Simulation summary

| Formula | System | Method | Remark | Result |
|---|---|---|---|---|
| ZnO:Br (P63mc, [Br] = 2.6×10²¹ cm⁻³, 6.25% of O sites) | regularly spaced neutral dopants, constrained to the pristine r2SCAN cell, no SO coupling | TASK on r2SCAN geometries | the same calculation in HSE06 missed its lab check | optical effective mass for E ∥ c (pure host, rigid bands, equal electron count) 0.545 mₑ; optical effective mass perpendicular to the c axis (undoped host, rigid bands, same electron concentration) 0.567 mₑ |
| 2H-phase MoSe2 (P63/mmc) with 4.17% Ta-for-Mo substitution (dopant concentration 6.7×10²⁰ cm⁻³) | layered bulk, neutral dopants in a periodic supercell, undoped r2SCAN+rVV10 lattice parameters, without SOC | HSE06 on r2SCAN+rVV10 geometries | this method missed its lab check | Drude optical mass parallel to c for the rigid valence bands of the undoped host with the same number of holes 1.23 mₑ; m*_opt ⊥ c (rigid-band model of the undoped host at the same hole density) 0.806 mₑ |
| ZnO (P63mc) with F on 6.25% of the O sites (2.6×10²¹ cm⁻³) | periodic array of neutral dopants, at the undoped r2SCAN lattice, no spin-orbit coupling | HSE06 on r2SCAN geometries | this method missed its lab check | optical effective mass for E ∥ c (pure host, rigid bands, equal electron count) 0.538 mₑ; optical effective mass perpendicular to the c axis (undoped host, rigid bands, same electron concentration) 0.557 mₑ |
| 2H-MoSe2 (P63/mmc) with Ta on 12.5% of the Mo sites (2.0×10²¹ cm⁻³) | bulk layered crystal, periodic array of neutral dopants, at the undoped r2SCAN+rVV10 lattice, no spin-orbit coupling | HSE06 on r2SCAN+rVV10 geometries | this method missed its lab check | Drude optical mass parallel to c for the rigid valence bands of the undoped host with the same number of holes 1.57 mₑ; m*_opt ⊥ c (rigid-band model of the undoped host at the same hole density) 0.816 mₑ |
| antimony-doped R3m InGaZnO4 with a dopant concentration of 1.4×10²¹ cm⁻³ (11.1% of the zinc sites) | periodically doped crystal, Ga and Zn segregated by layer, neutral dopants, cell held at the pristine r2SCAN size and shape, no spin-orbit interaction | LAK on r2SCAN geometries | the same calculation in HSE06 missed its lab check | optical effective mass for E ∥ c (pure host, rigid bands, equal electron count) 0.518 mₑ; optical effective mass perpendicular to the c axis (undoped host, rigid bands, same electron concentration) 0.444 mₑ |
| H-substituted SnO2 (P42/mnm, 1.56% of the O sublattice, dopant concentration 8.6×10²⁰ cm⁻³) | regularly spaced neutral dopants, constrained to the pristine r2SCAN cell, no SO coupling | LAK on r2SCAN geometries | the same calculation in HSE06 missed its lab check | optical effective mass for E ∥ c (pure host, rigid bands, equal electron count) 0.335 mₑ; optical effective mass perpendicular to the c axis (undoped host, rigid bands, same electron concentration) 0.409 mₑ |
| ZnO:Sc (P63mc, [Sc] = 1.2×10²¹ cm⁻³, 2.78% of Zn sites) | regularly spaced neutral dopants, constrained to the pristine r2SCAN cell, no SO coupling | HSE06 on r2SCAN geometries | this method missed its lab check | optical effective mass for E ∥ c (pure host, rigid bands, equal electron count) 0.435 mₑ; optical effective mass perpendicular to the c axis (undoped host, rigid bands, same electron concentration) 0.453 mₑ |
| Sb-doped Si3Ge (P-4m2, 2.08% of Si sites substituted, 7.5×10²⁰ cm⁻³) | ordered alloy, periodic array of neutral dopants, site beside 2 Si and 2 Ge, at the undoped r2SCAN lattice, site symmetry mm2, no spin-orbit coupling | TASK on r2SCAN geometries | the same calculation in HSE06 missed its lab check; another form is close in energy, and other methods may prefer it | optical effective mass for E ∥ c (pure host, rigid bands, equal electron count) 0.404 mₑ; optical effective mass perpendicular to the c axis (undoped host, rigid bands, same electron concentration) 0.450 mₑ |